rVV10 predicts that Hf2VS3Se3 (P1) has a density of states within about 0.4 eV of the Fermi energy of 0.442 states/eV per atom, a spin polarisation of the electronic states near the Fermi level of 74.38 % and a largest local spin magnetic moment μ_spin of 1.155 μB. DD-PBE0 predicts that Ga₂Cu₂S₃Te (C2, no. 5) has a calculated widest DOS gap near the Fermi level EF of 1.457 eV and a calculated gap between the highest occupied and lowest unoccupied levels of 1.457 eV. DFT-LDA predicts that the neutral hydrogen interstitial in intermetallic Ti₆CoGa₂ (P-62m, no. 189) (27-atom cell) has a density of states within about 0.4 eV of the Fermi energy of 1.161 states/eV per atom. DFT (PBEsol) gives tungsten on the manganese site in β-MnNi (1 in 16) a substitution energy E_sub of 0.88 eV. HSE06 hybrid DFT predicts that Ba₄SbTe₂Cl (I4/mmm, no. 139) has a length of lattice vector a of 6.956 angstrom, a c-axis lattice parameter of 14.03 angstrom, a D_calc of 4.705 g/cm^3, a mean nearest-neighbor separation of 3.449 angstrom and a smallest interatomic separation of 3.401 angstrom. r2SCAN meta-GGA predicts that the (1 0 0) surface of cadmium mercury telluride (Cd₂Hg₃Te₅) (Imm2, no. 44) (6.9 Å film) has an E_surf of 0.21 J/m2. DFT (PBEsol) predicts that a neutral H interstitial in YZr5N6 (C2/m) (36-atom cell) has a density of states within about 0.4 eV of the Fermi energy of 0.296 states/eV per atom. HSE06 hybrid DFT gives Ag2In2S3Te (C2) a calculated widest DOS gap near the Fermi level EF of 1.341 eV and a calculated gap between the highest occupied and lowest unoccupied levels of 1.341 eV. DFT (PBEsol) predicts that the (11-20) surface of intermetallic Ag₃Cu₂Al₂ (R3m, no. 160) (7.0 Å film) has a density of states within about 0.2 eV of the Fermi energy of 0.270 states/eV per atom. HSE06 hybrid DFT predicts that ZnHfN2 (P3m1) has a calculated widest DOS gap near the Fermi level EF of 3.366 eV and a calculated gap between the highest occupied and lowest unoccupied levels of 3.366 eV. DFT (PBEsol) gives the (0 0 1) surface of cerium silver silicide (CeAgSi₂) (Cmcm, no. 63) (4.1 Å film) a magnetization M of 0.14 μ_B/atom. HSE06 hybrid DFT predicts that a neutral Pt vacancy (site 1 of 3) in Sr2Pt4Ga3Sn (P-4m2) (30-atom cell, from the pure elements) (remark: doubtful: it includes the strain energy of another functional's geometry) has a formation energy E_f of 1.36 eV.